Simulation summary

HgAsSb (P3m1), +1% biaxial strain in the (0001) plane by PBEsol → mean biaxial stress (tension positive) 0.716 GPa